We ran r2SCAN+rVV10 on the Ni3Cu (110) surface (space group P4/mmm, no. 123) (3.5 Å thick film) and found that its density of states within about 0.2 eV of the Fermi level is 1.179 states/eV per atom, its spin polarisation near the Fermi level is -70.50 % and its largest spin moment on one atom is 0.862 μB.